Computed values

r2SCAN predicts that cleavage along the (111) plane of calcium difluoride (CaF2) in Fm-3m (cubic fluorite phase, cleavage between two adjacent F planes spaced 1.57 Å apart) has a density of broken bonds of 39.1 per nm² and a longitudinal elastic stiffness along the plane's normal of 137 GPa.
r2SCAN gives cleavage along the (0001) plane of elemental ruthenium (Ru) in P6_3/mmc (interlayer spacing 2.13 Å at the cleavage plane) a density of broken bonds of 47.4 per nm² and a longitudinal elastic stiffness along the plane's normal of 683 GPa.
r2SCAN predicts that cleavage along the (101) plane of magnesium difluoride (MgF2) in P4_2/mnm (rutile structure, cleaved between atomic layers 1.00 Å apart, both surfaces F-terminated) has a density of broken bonds of 15.7 per nm² and a longitudinal elastic stiffness along the plane's normal of 196 GPa.
r2SCAN predicts that cleavage along the (311) plane of magnesium monoxide (MgO) in Fm-3m (cleaved between atomic layers 0.63 Å apart, one surface O-terminated and the other Mg-terminated) has a density of broken bonds of 34.3 per nm² and a longitudinal elastic stiffness along the plane's normal of 349 GPa.
r2SCAN gives cleavage along the (110) plane of indium monophosphide (InP) in F-43m (cleaved between atomic layers 2.09 Å apart, each surface terminated by both In and P) a density of broken bonds of 8.1 per nm² and a longitudinal elastic stiffness along the plane's normal of 121 GPa.
r2SCAN predicts that cleavage along the (11-20) plane of tantalum(III) nitride (TaN) in P-6m2 (WC-type crystal, split between atomic layers separated by 1.47 Å, exposing tantalum and nitrogen on each side) has a density of broken bonds of 27.3 per nm² and a longitudinal elastic stiffness along the plane's normal of 677 GPa.
r2SCAN predicts that cleavage along the (100) plane of lead monosulfide (PbS) in Fm-3m (cleaved between atomic layers 2.99 Å apart, each surface terminated by both Pb and S) has a density of broken bonds of 11.2 per nm² and a longitudinal elastic stiffness along the plane's normal of 138 GPa.
r2SCAN gives cleavage along the (110) plane of ruthenium monosilicide (RuSi) in Pm-3m (cleaved between atomic layers 2.06 Å apart, each surface terminated by both Ru and Si) a density of broken bonds of 66.7 per nm² and a longitudinal elastic stiffness along the plane's normal of 419 GPa.
r2SCAN gives cleavage along the (110) plane of lithium fluoride (LiF) in Fm-3m (cleaved between atomic layers 1.41 Å apart, each surface terminated by both Li and F) a density of broken bonds of 35.5 per nm² and a longitudinal elastic stiffness along the plane's normal of 169 GPa.
r2SCAN predicts that cleavage along the (211) plane of nickel monoaluminide (NiAl) in Pm-3m (cleaved between atomic layers 1.17 Å apart, each surface terminated by both Ni and Al) has a density of broken bonds of 79.8 per nm² and a longitudinal elastic stiffness along the plane's normal of 324 GPa.
r2SCAN gives cleavage along the (112) plane of moly disilicide (MoSi2) in I4/mmm (C11b crystal, decohesion between two silicon planes initially 0.67 Å apart) a density of broken bonds of 48.9 per nm² and a longitudinal elastic stiffness along the plane's normal of 493 GPa.
r2SCAN gives cleavage along the (110) plane of zirconium(IV) carbide (ZrC) in Fm-3m (cleaved between atomic layers 1.67 Å apart, each surface terminated by both Zr and C) a density of broken bonds of 25.5 per nm² and a longitudinal elastic stiffness along the plane's normal of 454 GPa.